crystal; space group; system; functional; remark; result
hexagonal ZrPt₃; -; -; r2SCAN; -; "root-mean-square Fermi velocity 5.36 10⁵ m/s; plasma frequency along a 1.96 eV; plasma frequency along b 1.96 eV; plasma frequency along c 2.61 eV"
BiMnGaO₅; Pbam; (100) slab; r²SCAN+U; -; ionization energy 5.77 eV
LiCrBr₄; P2/m; -; r²SCAN+rVV10; the magnetic order is undecided; net moment 0.50 μB/atom
KFeCr2O8; C2/m; -; r²SCAN+U; -; net moment 0.00 μB/atom
Zr₂SnGe₃; Pmma; -; the Boltzmann equation for a metal (on r²SCAN's electron-phonon coupling, with PBEsol's spin-orbit correction); -; "mean free path of electrons at 300 K in r2SCAN, with any correction for spin-orbit coupling 7.9 nm; phonon-limited resistivity at 300 K in r2SCAN, with any correction for spin-orbit coupling 43.63 μΩ cm; resistivity at 300 K of a square wire 8 nm wide in r2SCAN, with any correction for spin-orbit coupling 58.4 μΩ cm; Drude lifetime of the electrons at 300 K in r2SCAN, with any correction for spin-orbit coupling 13.5 fs; ratio of the highest to the lowest resistivity by direction 3.52; phonon-limited resistivity at 300 K along the best direction 32.50 μΩ cm"
Li₂Zn₃Ti₆O₁₆; P2₁; (101) slab; r2SCAN; -; surface energy 1.01 J/m2
Sr₇Pd₅; C2/m; -; r2SCAN; -; bulk modulus 32 GPa
GdInO₃ (gadolinium indate); P6₃cm; U: 5, valence: 3; r²SCAN+U, with Gd³⁺ and U = 5 eV; -; "position of the highest filled 4f level by r2SCAN+U -4.4 eV; position of the lowest empty 4f level by r2SCAN+U 7.3 eV"